DFT results

| Crystal | Space group | Theory | Formation energy [eV per atom] |
|---|---|---|---|
| RbScSSe | R3m | RPA@r2SCAN | -1.95 |
| W3TiSi2C6 | P3m1, no. 156 | GGA-PBEsol | 0.26 |